Simulation summary

1. orthorhombic HfCa$_2$O$_4$ (space group Pbam): r2SCAN mean Bader basin volume V$_{Bader}$ of Ca 11.7 Å^3, mean Bader basin volume V$_{Bader}$ of Hf 10.1 Å^3, mean Bader basin volume V$_{Bader}$ of O 14.6 Å^3
2. RbZnScF6 (space group Imma): r2SCAN mean Bader basin volume V$_{Bader}$ of Rb 30.3 Å^3, mean Bader basin volume V$_{Bader}$ of Zn 8.4 Å^3, mean Bader basin volume V$_{Bader}$ of Sc 8.1 Å^3, mean Bader basin volume V$_{Bader}$ of F 16.0 Å^3
3. tetragonal Ru$_2$NiZr$_3$ (space group P4/mmm): r2SCAN mean Bader basin volume V$_{Bader}$ of Zr 13.5 Å^3, mean Bader basin volume V$_{Bader}$ of Ni 18.1 Å^3, mean Bader basin volume V$_{Bader}$ of Ru 21.7 Å^3
4. orthorhombic Pd$_5$Ni$_4$ (space group Immm): r2SCAN mean Bader basin volume V$_{Bader}$ of Ni 11.0 Å^3, mean Bader basin volume V$_{Bader}$ of Pd 15.1 Å^3
5. tetragonal Ag$_5$Sb$_4$ (space group I4/mmm): r2SCAN mean Bader basin volume V$_{Bader}$ of Ag 18.8 Å^3, mean Bader basin volume V$_{Bader}$ of Sb 25.9 Å^3
6. K2NaAcCl6 (space group P21/c): r²SCAN+rVV10 mean Bader basin volume V$_{Bader}$ of K 21.7 Å^3, mean Bader basin volume V$_{Bader}$ of Na 9.2 Å^3, mean Bader basin volume V$_{Bader}$ of Ac 24.2 Å^3, mean Bader basin volume V$_{Bader}$ of Cl 37.1 Å^3
7. HfZr4Cu (space group P4/mmm): r2SCAN mean Bader basin volume V$_{Bader}$ of Hf 25.1 Å^3, mean Bader basin volume V$_{Bader}$ of Zr 20.5 Å^3, mean Bader basin volume V$_{Bader}$ of Cu 19.7 Å^3
8. monoclinic Al$_2$InAu$_8$ (space group C2/m): r2SCAN mean Bader basin volume V$_{Bader}$ of Au 20.6 Å^3, mean Bader basin volume V$_{Bader}$ of In 16.6 Å^3, mean Bader basin volume V$_{Bader}$ of Al 6.3 Å^3
9. orthorhombic Mo$_{13}$Ta$_3$ (space group Amm2): r2SCAN mean Bader basin volume V$_{Bader}$ of Ta 14.9 Å^3, mean Bader basin volume V$_{Bader}$ of Mo 16.3 Å^3
10. orthorhombic Ga$_4$CuLa (space group Cmcm): r2SCAN mean Bader basin volume V$_{Bader}$ of La 21.9 Å^3, mean Bader basin volume V$_{Bader}$ of Cu 15.1 Å^3, mean Bader basin volume V$_{Bader}$ of Ga 19.0 Å^3
11. monoclinic InCaF$_5$ (space group C2/c): r2SCAN mean Bader basin volume V$_{Bader}$ of Ca 12.0 Å^3, mean Bader basin volume V$_{Bader}$ of In 11.3 Å^3, mean Bader basin volume V$_{Bader}$ of F 17.3 Å^3
12. hexagonal CuPt$_6$CaB$_2$ (space group P6/mmm): r2SCAN mean Bader basin volume V$_{Bader}$ of Ca 11.6 Å^3, mean Bader basin volume V$_{Bader}$ of Pt 18.2 Å^3, mean Bader basin volume V$_{Bader}$ of Cu 13.7 Å^3, mean Bader basin volume V$_{Bader}$ of B 5.8 Å^3
13. tetragonal Pd9Al2Bi (space group P4/mmm): r2SCAN mean Bader basin volume V$_{Bader}$ of Pd 16.8 Å^3, mean Bader basin volume V$_{Bader}$ of Al 7.5 Å^3, mean Bader basin volume V$_{Bader}$ of Bi 18.2 Å^3
14. Hf6RuZn (space group I4/mmm): r2SCAN mean Bader basin volume V$_{Bader}$ of Hf 19.1 Å^3, mean Bader basin volume V$_{Bader}$ of Ru 24.3 Å^3, mean Bader basin volume V$_{Bader}$ of Zn 17.9 Å^3
15. rhombohedral Sn$_2$SbTe (space group R$\bar{3}$m): r²SCAN+rVV10 mean Bader basin volume V$_{Bader}$ of Sn 25.4 Å^3, mean Bader basin volume V$_{Bader}$ of Sb 32.4 Å^3, mean Bader basin volume V$_{Bader}$ of Te 35.6 Å^3
16. DyPdTl (space group P-62m): r2SCAN mean Bader basin volume V$_{Bader}$ of Dy 17.2 Å^3, mean Bader basin volume V$_{Bader}$ of Pd 23.1 Å^3, mean Bader basin volume V$_{Bader}$ of Tl 25.4 Å^3
17. monoclinic Pu$_2$SrRb$_3$O$_9$ (space group Cm): r²SCAN+U mean Bader basin volume V$_{Bader}$ of Rb 23.5 Å^3, mean Bader basin volume V$_{Bader}$ of Sr 16.6 Å^3, mean Bader basin volume V$_{Bader}$ of Pu 13.7 Å^3, mean Bader basin volume V$_{Bader}$ of O 15.3 Å^3
18. tetragonal Sn$_2$SrSb (space group P4/mmm): r²SCAN+rVV10 mean Bader basin volume V$_{Bader}$ of Sr 18.6 Å^3, mean Bader basin volume V$_{Bader}$ of Sn 30.2 Å^3, mean Bader basin volume V$_{Bader}$ of Sb 34.3 Å^3
19. orthorhombic LiC$_4$PN$_4$F$_2$ (space group Pbcm): r2SCAN mean Bader basin volume V$_{Bader}$ of Li 3.3 Å^3, mean Bader basin volume V$_{Bader}$ of C 11.1 Å^3, mean Bader basin volume V$_{Bader}$ of P 3.0 Å^3, mean Bader basin volume V$_{Bader}$ of N 23.6 Å^3, mean Bader basin volume V$_{Bader}$ of F 15.7 Å^3
20. MnSiO3 (space group I41/a): r²SCAN+U mean Bader basin volume V$_{Bader}$ of Mn 9.7 Å^3, mean Bader basin volume V$_{Bader}$ of Si 2.8 Å^3, mean Bader basin volume V$_{Bader}$ of O 12.7 Å^3
21. hexagonal AlCuNiHf (space group P6$_3$mc): r2SCAN mean Bader basin volume V$_{Bader}$ of Hf 13.8 Å^3, mean Bader basin volume V$_{Bader}$ of Ni 18.9 Å^3, mean Bader basin volume V$_{Bader}$ of Cu 17.2 Å^3, mean Bader basin volume V$_{Bader}$ of Al 8.4 Å^3
22. triclinic AuBiGd$_2$O$_6$ (space group P$\bar{1}$): r2SCAN mean Bader basin volume V$_{Bader}$ of Gd 14.5 Å^3, mean Bader basin volume V$_{Bader}$ of Bi 17.5 Å^3, mean Bader basin volume V$_{Bader}$ of Au 18.1 Å^3, mean Bader basin volume V$_{Bader}$ of O 13.3 Å^3
23. orthorhombic InAu$_4$Ca (space group Cmmm): r2SCAN mean Bader basin volume V$_{Bader}$ of Ca 11.9 Å^3, mean Bader basin volume V$_{Bader}$ of Au 22.6 Å^3, mean Bader basin volume V$_{Bader}$ of In 17.1 Å^3
24. orthorhombic La$_2$Ge$_9$ (space group Pmmn): r2SCAN mean Bader basin volume V$_{Bader}$ of La 22.5 Å^3, mean Bader basin volume V$_{Bader}$ of Ge 22.4 Å^3